Calculated properties

At the r²SCAN shifted to the HSE06 gap level, orthorhombic K$_{2}$TaF$_{7}$ (Pnma, orthorhombic) shows an a-axis refractive index at 589 nm of 1.45, a refractive index at 589 nm for light polarized along b of 1.47 and a refractive index for 589 nm light polarised parallel to the c-axis of 1.47. In the lab, K2TaF7 (P21/c) shows a refractive index of 1.417 (single crystal, at 589 nm, middle principal value).
At the r²SCAN shifted to the HSE06 gap level, monoclinic Li$_{3}$PrPm$_{2}$Se$_{6}$ (C2/m, monoclinic) shows an index of refraction at 589 nm for light polarized perpendicular to the ab-plane of 2.61, an a-axis refractive index at 589 nm of 2.75 and a refractive index at 589 nm for light polarized along b of 2.75.